Simulation summary

Formula & Symmetry & Case & Theory & Remark & Classical (010) in-plane migration barrier (no ZPE) [eV] & Migration energy Em within the (010) plane including zero-point energy [eV] \\
\hline
orthorhombic zirconium disilicide & Cmcm & migration of the S interstitial, at rest S takes a site of Si and pushes that atom out & DFT (r2SCAN) & not checked against measurements & 1.15 & 1.13 \\